Within AM05, Al<sub>3</sub>As<sub>2</sub>Ga<sub>3</sub>P<sub>4</sub> (Cm) (remark: doubtful) is found to have an average electron effective mass of 0.35 m0.